Computed values

Ba6PI3Br2 (C2/m, no. 12) by r2SCAN+rVV10 → states at the Fermi level per eV per atom of its element (Ba 5d) 0.86, states at the Fermi level per eV per atom of its element (P 3p) 0.059, states at the Fermi level per eV per atom of its element (I 5p) 0.041, states at the Fermi level per eV per atom of its element (Br 4p) 0.036
Zn2PtTi (P21/m, no. 11) by r²SCAN → states at the Fermi level per eV per atom of its element (Ti 3d) 0.92, states at the Fermi level per eV per atom of its element (Pt 5d) 0.18, states at the Fermi level per eV per atom of its element (Zn 3d) 0.010
CoNiY2O6 (R-3, no. 148) by r2SCAN+U → gap slope with pressure -2.2 meV/GPa, calculated gap slope with log volume 0.39 eV, calculated least direct gap slope with log volume 0.13 eV, log moment slope with log volume 0.52, hydrostatic bulk modulus 178 GPa
Ga2Ni2MgY (P-3m1, no. 164) by r²SCAN → unscreened plasma energy of free electrons 5.15 eV, least unscreened plasma energy over polarisations 3.52 eV, lowest plasmon 14.14 eV, plasmonic quality −ε1/ε2 at 633 nm 0.61, sunlight absorbed by an opaque piece 37 %, daylight through a 10 nm film 38 %
MnCa5O6 (C2/m, no. 12) by r2SCAN+U → mean electron effective mass 0.69 electron masses
CuPt2Rh (I4/mmm, no. 139) by HSE06 → calculated band gap 0.00 eV
Ga2Mg2Ca5 (Cmce, no. 64) by r²SCAN → electrons per atom (filled shells, Ga 4s) 1.5, band centre from the Fermi level (filled shells, Ga 4s) -5.88 eV, electrons per atom (filled shells, Ga 4p) 3.2, band centre from the Fermi level (filled shells, Ga 4p) -1.37 eV
MnYRbSe3 (Cmcm, no. 63) by r2SCAN+rVV10 → distance to the next valence band of its spin 0.00 eV